Compound  Case  Theory  Remark  Result
Sr$_2$SeBr$_2$  Cl incorporated on the Br sublattice in a sheet, 1 in every 14 substituted  DFT (r2SCAN)  doubtful  electron affinity 3.03 eV
D019 WIr$_3$ (10$\bar{1}$0)  9.5 Å thick layer  r²SCAN+D3(BJ)-ATM  -  average DOS within approximately ±0.2 eV of the Fermi level 0.561 states/eV per atom